When the reaction of adsorbed Al(CH<sub>3</sub>)<sub>3</sub>Cl with adsorbed MoO<sub>2</sub>Cl to form adsorbed Al(CH<sub>3</sub>)<sub>2</sub>Cl and MoO<sub>2</sub>(CH<sub>3</sub>)Cl on Mo(321) is calculated with harmonic transition-state theory on optB88-vdW//rev-vdW-DF2 (remark: the same calculation in rev-vdW-DF2 missed its lab check on barriers; close to its periodic image, so may depend on the cell's size; the barrier may be far too high, as the path may not begin at the reactant's lowest pose; only an estimate, as no saddle converged), the base-10 logarithm of the per-site forward rate constant in s⁻¹ at 200 °C and unit coverages is 10.9, the base-10 logarithm of the per-site forward rate constant in s⁻¹ at 300 °C and unit coverages is 11.2, the base-10 logarithm of the per-site forward rate constant in s⁻¹ at 400 °C and unit coverages is 11.5 and the log10 of the reverse rate constant in s⁻¹ at 300 °C, per site at unit coverages is 5.4.
When the reaction Ru(chd)(CO)3* + O* → Ru(CO)3* + cyclo[CH(O)CH2CH2CHCHCH]* on Ru(10-15) (chd: 1,3-cyclohexadiene) is calculated with harmonic transition-state theory on rev-vdW-DF2 (remark: this method missed its lab check on barriers; the barrier may be far too high, as the path may not begin at the reactant's lowest pose; only an estimate, as no saddle converged), the base-10 logarithm of the per-site forward rate constant in s⁻¹ at 200 °C and unit coverages is -11.8, the base-10 logarithm of the per-site forward rate constant in s⁻¹ at 300 °C and unit coverages is -6.9, the base-10 logarithm of the per-site forward rate constant in s⁻¹ at 400 °C and unit coverages is -3.4 and the log10 of the reverse rate constant in s⁻¹ at 300 °C, per site at unit coverages is -11.2.